zinc-blende GaAs (space group F-43m), B on Ga's site next to a vacancy of Ga, charge 0, spin 3/2, about Cs symmetry, nucleus: As with 4 Ga at 2.45 to 2.47 Å, 7.27 Å from the atom with the most spin, mean of 2 alike / r2SCAN on HSE06 geometries (remark: the ground state is unsure; the isotropic part lacks core polarization; in a test radical the isotropic part was over 25% off the all-electron value) / isotropic ⁷⁵As hyperfine coupling a: 12.7 MHz / axial ⁷⁵As hyperfine coupling b (A∥ = a + 2b): 5.57 MHz